{"compound": "Si2Cl6 adsorbed on α-cristobalite SiO2(101) with 2.4 OSiMe3 and 2.4 OH per nm²", "system": "coverage 0.61 per nm², intact", "method": "RPBE-D3//r2SCAN+rVV10", "remark": "not checked against measurements; distant slab atoms move, so it may depend on the cell's size; one of several forms of this termination", "adsorption energy E_ads (negative = exothermic) [eV]": -0.48}